Calculated properties

MS-PBEl gives CaZnMg2O4 (calcium zinc magnesium oxide) in Pmm2 an enthalpy of mixing ΔH_mix from the Pmmn end members CaMgO2 and ZnMgO2 of 31.33 meV per atom.